monoclinic HfO2 [P21/c], Lu on Hf's site next to Nb on Hf's site, in its lowest form at each charge by hybrid DFT (HSE06) (remark: the supercell may bias an open shell's anisotropy; not checked against measurements) -> lowest principal value of the elastic dipole tensor for q = -1, EF = E_VBM (positive = expansive) 2.0 eV, intermediate principal double-force moment of the defect (elastic dipole, positive = expansive), charge -1, Fermi level at the top of the valence band 3.7 eV, largest principal elastic dipole component, q = -1, Fermi level referenced to and set at the VBM (positive sign for lattice dilation) 7.6 eV